Computed values

formula; space group; system; method; remark; mean electron effective mass [m_e]; measured
InS; Pnnm; -; PBEsol; doubtful: it relaxed to a cell whose proportions differ from the given one's by over 8%; 0.24; electron mass 0.4 m_e (orthorhombic)
In2O3; Pbcn; -; TPSS; -; 0.14; In2O3 (Ia-3): electron mass 0.3 m_e (crystalline)
ZnAl2O4 spinel; Fd-3m; -0.5% uniaxial strain along [110]; r2SCAN; -; 0.37; -
Li2Ti7Nb6O30; P3; -3% uniaxial strain along [1-100]; r2SCAN; doubtful; 2.81; -
LiLuO2; I41/amd; +1.5% biaxial strain in the (110) plane, other dimensions held; PBEsol; -; 0.42; -
double perovskite NaLa2TaO6; -; +2.4% biaxial strain in the (100) plane; PBEsol; doubtful; 1.39; -
MgIn2Se2Te2; C2; -1.2% biaxial strain in the (001) plane; LDA; -; 0.13; -
C4H7BrINTe2; Cc; at 3 GPa; r2SCAN+D4; -; 1.67; -
C5H13O3P; P21/c; at 2 GPa; LDA; -; 0.79; -
Ga2AlP3; Cm; -1% biaxial strain in the (010) plane; WC; doubtful; 0.28; -
CdZnTe2; Pna21; -3.6% uniaxial strain along [001]; BLYP+D3(BJ); -; 0.07; -
BaTl2Se2O8; R-3m; +1.8% shear strain between [0001] and [11-20]; PBEsol; -; 0.56; -